First-principles data

[r2SCAN] Ag2HgGeTe4(100) surface (space group I-42m), 9.5 Å thick layer: electron affinity = 5.0 eV